DFT results

crystal; case; functional; remark; core-level W 4f7/2 binding energy (from the Fermi level, calibrated to one measured line) [eV]; core-level W 4f7/2 binding-energy shift (relative to the substrate's own line) [eV]; initial-state part of the W 4f7/2 shift (relative to the substrate's own line) [eV]; final-state (screening) part of the W 4f7/2 shift (relative to the substrate's own line) [eV]
clean W(110) surface; "surface W atom (bonded to 10 W, and to 2 C of the adsorbate; level with the adsorbate-free surface's top heavy atom; one of 2 alike) beside intact adsorbed pyrrole, coverage = 0.88/nm2"; r2SCAN ΔSCF on r2SCAN+rVV10 geometries; its lab check passed, but had no case like this; 30.98; -0.41; -0.31; -0.10